First-principles data

* Zn3B7O13Cl (R3c): r2SCAN effective mass of electrons in the (001) plane 0.58 mₑ, effective mass of electrons along the crystallographic c axis 0.65 mₑ
* Rh2SnSb (Pmc21): r2SCAN mean ε2 over 800–2500 nm (interband only, no Drude term) 21
* Ba2Ag3Zn4Al (P-4m2): r2SCAN elastic modulus c11 80.5 GPa, elastic modulus c12 23.4 GPa, elastic modulus c13 46.1 GPa, elastic modulus c33 61.0 GPa, elastic modulus c44 16.8 GPa, elastic modulus c66 3.3 GPa
* Rb2MgPa2Te6 (C2/m): r2SCAN+rVV10 Pa-site μ_spin magnitude (incl. SOC) 0.97 μ_B
* YSc2O4 (Cmcm): r2SCAN colour parameter L* 50, colour parameter a* 23, color parameter b* 43, chroma C* 49
* CsBrO4 (I4_1/amd): r2SCAN with spin–orbit coupling magnitude of the valence-band spin splitting 0.00 meV, spin-splitting coefficient α_VB 0.00 eV Å, CB spin splitting 0.00 meV, conduction-band spin-splitting constant α 0.00 eV Å
* Cs2LiAgSe2 (Ibam): r2SCAN+rVV10 electron DOS effective mass 0.28 mₑ, N_c at 300 K 3.7e+18 cm^-3, energy separation between the two lowest conduction bands 0.02 eV, effective mass (holes) 1.1 mₑ, hole DOS effective mass 1.4 mₑ, effective density of states for holes at T = 300 K 4.1e+19 cm^-3
* ordered IrGe0.5Si0.5 (P2_1/m): r2SCAN λ at the reflectance dip 680 nm, reflectivity at the dip 35 %
* FeGa2Se4 (P-42m): r2SCAN maximum local spin magnetic moment μ_spin within a sphere 3.31 μ_B
* KBaHgBi (F-43m): HSE06 calculated min. direct gap 1.34 eV, calculated E_g (with SOC) 0.74 eV, calculated SOC-corrected minimum direct gap 0.76 eV
* Ca10Ge6F (I-42m): r2SCAN average Bader volume of Ca 15.8 Å³, average Bader volume of Ge 43.4 Å³, average Bader volume of F 15.0 Å³
* Sr2Zn3Si (Fmmm): r2SCAN free-carrier plasma frequency 3.07 eV, Fermi-surface rms average of v_F 4.89 ×10⁵ m/s, λ × ρ_0 28.3 ×10⁻¹⁶ Ω m², lowest plasma frequency ω_p 1.66 eV, maximum plasma frequency 3.58 eV, best-axis ρλ 20.9 ×10⁻¹⁶ Ω m²
* shandite-type Rh3Pb2Se2: r2SCAN mean net atomic charge of Rh from Bader analysis -0.16 e, mean net atomic charge of Pb from Bader analysis 0.69 e, mean net atomic charge of Se from Bader analysis -0.45 e
* C6H24N4O8 (P-1): r2SCAN+rVV10 electron DOS effective mass 2.9 mₑ, N_c at 300 K 1.3e+20 cm^-3, energy separation between the two lowest conduction bands 0.87 eV, effective mass (holes) 31 mₑ, hole DOS effective mass 19 mₑ, effective density of states for holes at T = 300 K 2.1e+21 cm^-3
* CeBr2F (R3m): r2SCAN+rVV10 average Bader volume of Ce 18.6 Å³, average Bader volume of Br 36.9 Å³, average Bader volume of F 11.8 Å³
* C3H7N5O6 (P-1): r2SCAN+rVV10 shortest H–O bond length 0.97 Å, shortest H–N bond length 1.01 Å, shortest C–O bond length 1.22 Å, shortest O–N bond length 1.24 Å, shortest C–N bond length 1.30 Å
* RbVO3 (Pbcm): r2SCAN energy offset between the first and second valence bands 0.00 eV
* LiZr2(AsO4)3 (R-3c): HSE06 calculated min. direct gap 5.87 eV, calculated E_g (with SOC) 5.87 eV
* Mg2Pd8Sb (Immm), 121Sb Mössbauer spectrum: r2SCAN Sb isomer shift relative to InSb 1.89 mm/s, antimony nuclear quadrupole coupling e²Qq -5.29 mm/s, EFG tensor eigenvalue V_zz for Sb 12.1 ×10²¹ V/m², η_Q(Sb) 0.50
* La4CO3 (P2/c): r2SCAN shortest La–C bond length 2.56 Å, shortest La–O bond length 2.60 Å
* Ba4NiTa10O30 (C2): r2SCAN+U magnetic moment on the nickel atom 1.71 μ_B
* Rb3CoCl5 (I4/mcm): r2SCAN+U+rVV10 volume 29 Å³ per atom
* Fr2SnTeSe2 (C2/m), 119Sn Mössbauer spectrum: r2SCAN+rVV10 Sn IS vs. CaSnO3 or SnO2 1.61 mm/s, quadrupolar splitting for Sn 1.19 mm/s, EFG tensor eigenvalue V_zz for Sn -13.1 ×10²¹ V/m², η_Q(Sn) 0.79
* RhTi5S10 (P-1): r2SCAN EFG tensor eigenvalue V_zz for Rh -1.45 ×10²¹ V/m², η_Q(Rh) 0.95